| crystal | system | theory | remark | result |
|---|---|---|---|---|
| amorphous HfO2 surface with an OH density of 6.7 nm⁻² | H2O adsorbed on a full inhibitor layer of isopropanol (bound by iPrOH + OH* → C3H7O* + H2O; 5.0 per nm²), 1.19 nm² supercell | transition-state theory on HSE06-D3(BJ)//r2SCAN+rVV10 | r2SCAN+rVV10 missed its lab check on layers' densities and losses; one patch of a glass that a learned potential made | Arrhenius E_a for molecular desorption at 250 °C 0.60 eV; log10(k_des/s⁻¹) for molecular desorption at 150 °C 9.4; log10(k_des/s⁻¹) for molecular desorption at 250 °C 10.8; log10(k_des/s⁻¹) for molecular desorption at 350 °C 11.7; log10(k_des/s⁻¹) for molecular desorption at 450 °C 12.4 |
| clean W(110) | reaction Hf(NMe2)4 → C8H23HfN4* + H* (by C-H scission; Hf(NMe2)4 = tetrakis(dimethylamido)hafnium) at a full inhibitor layer of aniline (bound by aniline → C6H6N* + ½ H2; 2.7 per nm²), less one molecule per cell,, 1.48 nm² supercell, gas pressure 10 Pa | transition-state theory on optB88-vdW//r2SCAN+rVV10 | not checked against measurements; assumes that the H is carried off; with estimated vibrations | log10 of the net rate per site in s⁻¹ at 150 °C, ignoring competing reactions -1.2; log10 of the net rate per site in s⁻¹ at 250 °C, ignoring competing reactions -2.3; log10 of the net rate per site in s⁻¹ at 350 °C, ignoring competing reactions -2.9 |
| clean Cu(111) | reaction [C4H11O3Si]H* + HfCp(NMe2)3 → [C4H11O3Si]Hf(C5H5)(NMe2)2* + HNMe2 (HfCp(NMe2)3 = (cyclopentadienyl)tris(dimethylamido)hafnium) at a full inhibitor layer of butyltrihydroxysilane (bound by Si(nBu)(OH)3 → SiC4H11O3* + ½ H2; 5.4 per nm²), less one molecule per cell,, 1.48 nm² supercell | rev-vdW-DF2//r2SCAN+rVV10 | not checked against measurements; from a constrained structure, not a true saddle; the reference layer relaxed to a lower form | ΔE‡ relative to the separated reactants 2.43 eV; activation energy from the adsorbed state 2.93 eV |
| bare TiN(100) | reaction CH3S* + H2 → MeSH + H* at a full inhibitor layer of methanethiol (bound by MeSH → CH3S* + ½ H2; 6.2 per nm²), 1.78 nm² cell, gas at 10 Pa | transition-state theory on rev-vdW-DF2//r2SCAN+rVV10 | r2SCAN+rVV10 missed its lab check on layers' densities and losses | Arrhenius activation energy at 250 °C, relative to the adsorbed state 0.86 eV; lg(k/s⁻¹) for the reaction starting from the adsorbed state, 250 °C 4.6; common logarithm of the rate coefficient for the reverse process (per second) at 250 °C 11.1; Arrhenius-form activation energy for release of the gaseous product from the surface at 250 °C 0.77 eV; log10 of the desorption rate constant of the gaseous product in s⁻¹ at 250 °C 9.5; log10 of the reactive uptake coefficient at 250 °C -12.6 |
| methyl-terminated amorphous SiO2 (model SiOCH, 2.8 Si-CH3 nm⁻² and 1.4 OH nm⁻²) with WCl5 chemisorbed via O-H* + WCl5 → O-WCl4* + HCl | reaction WCl4* + H2 → WHCl3* + HCl, 1.45 nm² supercell, gas pressure 10 Pa | transition-state theory on optB88-vdW//r2SCAN+rVV10 | not checked against measurements; one patch of a glass that a learned potential made; the reference surface relaxed to a lower form; the slab may have a lower form | Arrhenius activation energy at 250 °C, relative to the adsorbed state 1.02 eV; lg(k/s⁻¹) for the reaction starting from the adsorbed state, 250 °C -0.8; common logarithm of the rate coefficient for the reverse process (per second) at 250 °C 9.2; Arrhenius-form activation energy for release of the gaseous product from the surface at 250 °C 0.31 eV; log10 of the desorption rate constant of the gaseous product in s⁻¹ at 250 °C 11.7; log10 of the reactive uptake coefficient at 250 °C -12.8 |
| clean Ru(0001) | MoO2Cl2 adsorbed on a full inhibitor layer of butanal (bound by butanal → C4H7O* + ½ H2; 3.8 per nm²), 1.57 nm² supercell | r2SCAN+rVV10 | - | nearest-neighbour distance from the molecule's Cl to surface Ru 2.41 Å; shortest Mo–O distance between the molecule and an inhibitor (Mo in the molecule, O in the inhibitor) 2.02 Å; precursor Mo height above the top non-hydrogen atom of the undisturbed layer -0.6 Å; Bader charge of the adsorbate -0.18 e |